DFT results

Ge on Si's site next to a vacancy of N in beta-Si3N4 (space group P63/m) (charge 0, spin 1/2, on the N site with 3 Si at a mean 1.73 Å, about Cs symmetry, nucleus: N with 3 Si at 1.71 to 1.72 Å, 4.69 Å from the atom with the most spin) was studied in HSE06, where its principal ¹⁴N hyperfine value (smallest in size) equals 19.3 MHz, its principal ¹⁴N hyperfine value (middle in size) equals 19.6 MHz, its principal ¹⁴N hyperfine value (largest in size) equals 32.2 MHz and its core-polarization part of the isotropic ¹⁴N hyperfine coupling equals -3.86 MHz.